Calculated properties

Crystal & Space group & System & Functional & Remark & Result \\
\hline
CoPt & P-3m1, no. 164 & (10-10) slab, film 9.2 angstroms in thickness & MACE-MPA-0 (machine-learned potential) & - & surface energy 1.7 J/m2 \\
Cl6HOs & C2/m, no. 12 & Tc substitutional on Os (TcOs), substitution level 1/4 & r²SCAN+rVV10 & - & substitution energy -1.2 eV \\
Ba3Nb2O9Sr & P-3m1, no. 164 & Sn substitutional on Nb (SnNb), substitution level 1/4 & r²SCAN+D3(BJ)-ATM & - & net spin moment of the cell 1 μB; largest spin moment on one atom 0.311 μB \\
BaCu4P2 & P2/m, no. 10 & - & GGA-PBEsol & - & density of states within about 0.4 eV of the Fermi level 0.362 states/eV per atom \\
Pd2Y3 & P4/mbm, no. 127 & - & GGA-PBEsol & - & density of states within about 0.4 eV of the Fermi level 1.012 states/eV per atom \\
MnO6Sr2Te & I4/m, no. 87 & (100) slab, film 5.6 angstroms in thickness & HISS & not the ground state & net moment 0.3 μB/atom \\
Rh5Ti & Cmmm, no. 65 & - & GGA-PBEsol & - & bulk modulus 269 GPa \\
Br4Cs2F2Ta & C2/m, no. 12 & - & BEEF-vdW & doubtful: it includes the strain energy of another functional's geometry & energy of formation -2.1 eV/atom \\
IrCo7 & Fm-3m & neutral Co vacancy (next to 10 Co and 2 Ir), 32-atom cell, Ir-rich & r²SCAN & - & defect formation energy 1.8 eV \\
Cd3Cl3P & Pm, no. 6 & Al substitutional on Cd (AlCd) (site 2 of 3), substitution level 1/12 & r²SCAN & - & substitution energy 0.3 eV \\
GeSbTe & Pnna, no. 52 & - & HSE06+D3(BJ) & - & computed smallest direct gap 1.245 eV; hole mass (harmonic mean over directions) 0.658 m_e \\
Al5Ni & P4/mmm, no. 123 & (110) slab, film 7.9 angstroms in thickness & DFT-LDA & doubtful: it includes the strain energy of another functional's geometry & surface energy 1.4 J/m2 \\
chalcopyrite MgSb2Sn & - & Ga substitutional on Sn (GaSn), substitution level 1/10 & r²SCAN & - & lattice constant a 6.547 Å; lattice constant c 12.83 Å; mean distance from the doped site to its 4 nearest neighbours 2.666 Å; change in volume per atom -1.126 % \\
Au2Ni4Sn7 & C2/m, no. 12 & - & r²SCAN & - & lattice constant a 14.49 Å; lattice constant b 4.191 Å; lattice constant c 9.045 Å; density 9.666 g/cm³; mean distance to the nearest neighbour 2.618 Å; β of the conventional cell 114.1 ° \\
Ga2GeO6Zn & P-3m1, no. 164 & N substitutional on O (NO) (next to 3 Ga), substitution level 1/24 & r²SCAN+rVV10 & - & net spin moment of the cell 1 μB; largest spin moment on one atom 0.185 μB \\
Cd4HgSeTe4 & Imm2, no. 44 & (100) slab, film 9.1 angstroms in thickness & HSE & - & ionization energy 5.8 eV \\
Ir2NiO6 & P4_2/mnm, no. 136 & (001) slab, film 4.6 angstroms in thickness & BEEF-vdW & doubtful & work function 5.4 eV \\
As4AuLa2Ni3 & P-4m2, no. 115 & - & r²SCAN & - & lattice constant a 4.336 Å; lattice constant c 9.627 Å \\
Ba2BrInO3 & P4/nmm, no. 129 & - & GGA-PBEsol & - & volume 20 Å³/atom \\
Fe4Pd2Pt3 & C2/m, no. 12 & - & SevenNet-l3i5 (machine-learned potential) & doubtful: it relaxed to a cell whose proportions differ from the given one's by over 8% & energy of formation -0.2 eV/atom \\
RbNaZnS2 & C2/c & - & HSE & - & density 3.073 g/cm³; mean distance to the nearest neighbour 2.634 Å; lattice constant a 8.186 Å; lattice constant b 11.71 Å; lattice constant c 6.473 Å; β of the conventional cell 124.0 ° \\
PtSn2 & P2_1/c, no. 14 & (010) slab, film 13.1 angstroms in thickness & r²SCAN & - & mean distance to the nearest neighbour 2.646 Å; distance between the film's outermost nuclei 11.39 Å; shortest distance between two atoms 2.615 Å \\
Al3CuGa4La2 & C222, no. 21 & In substitutional on Al (InAl) (5-fold site), substitution level 1/9 & optB88-vdW & - & density of states within about 0.4 eV of the Fermi level 0.303 states/eV per atom \\
Ge3C4 & Cm & Si substituting for Ge (site 4 of 6), 1 in 18 & GGA-PBEsol & - & density of states within about 0.4 eV of the Fermi level 0.172 states/eV per atom \\
As5Ga5InP & Cm, no. 8 & - & TPSS & doubtful: it includes the strain energy of another functional's geometry & energy of formation -0.3 eV/atom \\
Nb3Te4 & P6_3/m, no. 176 & Mg substitutional on Nb (MgNb), substitution level 1/18 & HISS & - & density of states within about 0.4 eV of the Fermi level 0.175 states/eV per atom \\
AsNOSi2 & P2_1, no. 4 & - & GGA-PBEsol & - & volume 15 Å³/atom \\
Fe5Pt2PdNi2 & P4mm & Mo substituting for Fe (next to 4 Fe and 8 Ni), 10% Mo & r²SCAN & - & density of states within about 0.4 eV of the Fermi level 0.742 states/eV per atom; spin polarisation near the Fermi level -34.48 %; net spin moment of the cell 31.34 μB; largest spin moment on one atom 3.197 μB \\
CaIrO3 & R-3, no. 148 & (0001) slab, film 9.7 angstroms in thickness & r²SCAN & - & mean distance to the nearest neighbour 2.056 Å; distance between the film's outermost nuclei 7.282 Å; shortest distance between two atoms 1.961 Å \\
Ni5Pd3 & R-3m, no. 166 & - & rMS-RPBEl & - & density of states within about 0.4 eV of the Fermi level 0.853 states/eV per atom; spin polarisation near the Fermi level -55.62 %; largest spin moment on one atom 0.951 μB \\
Hf2FeCu & Fm-3m & neutral Cu-on-Hf antisite, 32-atom cell, from the pure elements & PET-OMat-S (machine-learned potential) & - & defect formation energy 0.9 eV \\
Ge6TaV2 & C222, no. 21 & - & GGA-PBEsol & - & lowest optical phonon at the zone centre (negative if imaginary) 95.94 cm⁻¹ \\